## α-cristobalite SiO2(101) with 4.9 single silanols per nm², etch step (*O)3Si(SH) + HF(g) + H2O(g) → (*O)2SiF(SH) + *OH + H2O(g) (HF breaking the Si-O back bond, with H2O as the proton's relay), 1.63 nm² cell
r²SCAN+rVV10 results
remark: not checked against measurements; a better way to the gas may need less
desorption energy of the gas-phase product: 0.55 eV

## amorphous InGaZnO4 of low density (5.53 g/cm³), In atom (bonded to 4 O; to 5 O without the defect; 2.06 Å from the defect) at an O vacancy (charge 0; the missing O was bonded to 1 In, 1 Ga and 1 Zn; nearest metals Ga at 1.5 Å, Zn at 1.7 Å, In at 2.1 Å, Ga at 2.8 Å and Ga at 3.3 Å)
LAK on r²SCAN geometries results
remark: such values missed their lab check, which had only other elements; a learned potential made the glass
¹¹⁵In nuclear quadrupole coupling constant (C_Q): 163 MHz